First-principles data

Crystal & Symmetry & Functional & Theoretical band gap [eV] \\
\hline
Hf$_2$ZrO & Cc & r2SCAN & 0.0 \\